1. Cs4Zn6Ga4SnBi12 (space group I-43m, No. 217), temperature: 600, bands: hse06: Boltzmann transport at a constant relaxation time (r2SCAN's bands fitted to HSE06's, with spin-orbit coupling) undoped Seebeck coefficient at 600 K 22 uV/K
2. Tl3InTe4 (space group I-42m, No. 121), temperature: 600, bands: hse06: Boltzmann transport at a constant relaxation time (r2SCAN's bands fitted to HSE06's, with spin-orbit coupling) undoped Seebeck coefficient at 600 K -167 uV/K